First-principles data

When PbWO4 (space group I41/amd) (compare: structure) is calculated with PBEsol against the same structure, the relative energy ΔE_PBEsol referenced to the lower-energy structure reported for the trial is 44 meV per atom.